DFT results

When a (100)-oriented surface of Hg2In (I4/mmm) (7.3 Å thick) is calculated with LDA (VWN) (remark: doubtful: it includes the strain energy of another functional's geometry), the γ_surf is 0.5 J/m^2.
When substitutional Si on the As site (site 2 of 3) in ordered GaP0.4As0.6 (R3m) (1-in-12 replacement) is calculated with PBE (remark: doubtful: it includes the strain energy of another functional's geometry), the substitution energy is 1.4 eV.